Q: What does SevenNet-0 (machine-learned potential) give for GeSiO<sub>4</sub> (P6<sub>3</sub>) (P3 order with 100% unlike pairs)?
A: The volume is 17.0 Å³/atom.

Q: What does PET-MAD-S 1.6 (machine-learned potential) give for LiCNS (P6<sub>3</sub>mc)?
A: The volume is 20.5 Å³/atom.